formula	system	method	remark	energetically favored charge state with EF at the VBM of silicon [e]	stable defect charge at the n-type limit of the Si gap (EF = E_CBM) [e]
interstitial H in the SiO2/Si(110) interface region	3.4 Å into the Si from interface 2, bonded to 2 Si at charge +1, bonded to 1 Si at charge -1	r2SCAN	one site in one model; shallow levels aren't counted; its depth differs with its charge	1	-1